Computed values

At the RPBE level, diffusion of the Cr_Nb-V_Nb complex in niobium (path: the lowest for long-range travel) (remark: an unconfirmed saddle) shows a migration barrier of 1.04 eV.
According to optB86b-vdW on r²SCAN geometries, vacancy-mediated migration of In in rhodium aluminide (Pm-3m) (substituting for Rh, as a complex with a vacant Rh site) (remark: not checked against measurements; an upper bound; activation energies built on it missed their lab check) has a migration barrier (in all three dimensions) of 3.22 eV and a top of the highest hop in which the guest moves (above the lowest guest-vacancy pair) of 0.98 eV.
At the r2SCAN level, an adatom of silicon on the C11b-phase MoSi2(110) surface terminated by both Mo and Si atoms (ideal, unreconstructed surface) (remark: this method missed its lab check on pure metals' adatoms; this ideal face wouldn't be stable in equilibrium) shows a migration barrier (along [-110]) of 0.77 eV and a migration barrier (across [-110]) of 0.77 eV.
According to RPBE on r²SCAN geometries, Ir_i diffusion in trinickel silicide (Pm-3m) (remark: not checked against measurements) has a migration barrier (within the (100) plane) of 1.07 eV, a migration barrier (in all three dimensions) of 1.26 eV and a solution energy at the highest saddle (against bulk Ir) of 4.50 eV.
According to r2SCAN, Au migration by the interstitial mechanism in ZrSiO4 (I41/amd) (path: the lowest for long-range travel along one line, charge +1) (remark: not checked against measurements) has a migration barrier of 0.19 eV, a migration volume (positive if pressure raises the barrier) of 0.0 Å³, a slope of the migration barrier with tensile biaxial strain in the (001) plane of -18 meV/% and a slope of the migration barrier with tensile strain under uniaxial stress along [100] of -8 meV/%.
According to optB86b-vdW on r²SCAN geometries, Ga migration by the vacancy mechanism in ZrSi2 (Cmcm) (on Si's site, paired with a vacancy of Si, axes c < a < b) (remark: not checked against measurements; activation energies built on it missed their lab check) has a migration barrier (within the (010) plane) of 1.11 eV, a upper bound on the migration barrier (in all three dimensions) of 1.79 eV and a top of the highest hop in which the guest moves (above the lowest guest-vacancy pair) of 0.79 eV.
At the PBEsol on r²SCAN geometries level, Pt migration by the interstitial mechanism in ZrB2 (P6/mmm) (remark: not checked against measurements; a lower path may be missing) shows a migration barrier (within the (001) plane) of 4.30 eV, a upper bound on the migration barrier (in all three dimensions) of 4.34 eV and a migration barrier as a true interstitial, never resting on a host atom's site of 0.45 eV.
At the RPBE on r²SCAN geometries level, vacancy-mediated migration of Be in titanium carbide (Fm-3m) (substituting for Ti, as a complex with a vacant Ti site) (remark: not checked against measurements; a lower path may be missing; may be too low, as another hop didn't converge; activation energies built on it missed their lab check) shows a migration barrier (in all three dimensions) of 4.33 eV and a top of the highest hop in which the guest moves (above the lowest guest-vacancy pair) of 2.93 eV.